The (100) surface of Sc4CNO2 in I4/mmm (11.2 Å film) was studied in MS1, where its calculated band gap equals 0.00 eV.
A Sb-on-Se substitution (5-fold site) in monoclinic rubidium potassium iron selenide RbKFe2Se4 in C2 (substitution level 1/16) was studied in SevenNet-l3i5 (machine-learned potential), where its substitution energy equals 1.18 eV.
Cd substituting for Al in Mo5RuAl2 in P-4m2 (1 in 8) was studied in rMS-RPBEl, where its density of states within about 0.4 eV of the Fermi level equals 0.557 states/eV per atom.
A sheet of SnTeS4 in C2/m (3 layers) was studied in SG4, where its electron affinity equals 5.02 eV.
Ni substituting for Hg in β-HgS in F-43m (1 in 16) was studied in HSE06 hybrid DFT (remark: doubtful: the moment doesn't fit the electron count, so bands are partly filled on this k-mesh), where its calculated gap between filled and empty levels equals 0.000 eV, its net spin moment of the cell equals 2.248 μB and its largest spin moment on one atom equals 1.454 μB.
Within OFR2, a vanadium-on-Si substitution in trigonal tantalum disilicide in P3112 (substitution level 1/18) is found to have a density of states within about 0.4 eV of the Fermi level of 0.342 states/eV per atom.
Within AM05, tetragonal nickel palladium silicide NiPdSi2 in P4mm is found to have a volume of 12.6 Å³ per atom.
A (100)-oriented surface of tetragonal calcium iridium iron germanide CaIrFeGe2 in I-4m2 (film 4.1 angstroms in thickness) was studied in PBEsol+DMFT, where its calculated band gap equals 0.00 eV.
Measurements on TiCu3O4 (phase not stated) find an optical gap of 2.15 eV ((Ahν)^1/2 plot, UV-Vis DRS Tauc plot). Within HSE06 hybrid DFT, monoclinic titanium copper oxide TiCu3O4 in Cm is found to have a calculated band gap of 0.00 eV.
CsRb4Br5 in I4/mmm was studied in DFT (PBEsol), where its volume equals 41.5 Å³ per atom.
Al3GaPSb3 in Pm was studied in DFT-LDA (remark: doubtful: it includes the strain energy of another functional's geometry), where its energy of mixing from Ga4PSb3 and Al4PSb3 in the R3m structure equals 14.97 meV/atom.
KLi2Au3P2 in R-3m was studied in DFT (PBEsol) (remark: doubtful: the cell is unstable against strain in DFT), where its elastic constant C11 equals 25.51 GPa, its elastic constant C12 equals 67.59 GPa, its elastic constant C13 equals 25.60 GPa, its elastic constant C33 equals 77.78 GPa and its elastic constant C44 equals 6.57 GPa.
Within optB86b-vdW, Ca2N in R-3m is found to have a density of states within about 0.4 eV of the Fermi level of 0.307 states/eV per atom.
cubic Ba-In-Bi compound BaInBi4 in F-43m was studied in HSE06 hybrid DFT (remark: doubtful), where its density of states within about 0.4 eV of the Fermi level equals 0.492 states/eV per atom.
Within vdW-DF3-opt2, a (100)-oriented surface of tetragonal Ru-In compound RuIn3 in P42/mnm (film 10.5 angstroms in thickness) is found to have a work function of 4.27 eV.
Within r2SCAN+SOC, a Pb-on-Mo substitution in tetragonal Zr-Mo-Rh compound Zr2MoRh in P4/mmm (substitution level 1/8) (remark: doubtful: it includes the strain energy of another functional's geometry) is found to have a substitution energy of -0.07 eV.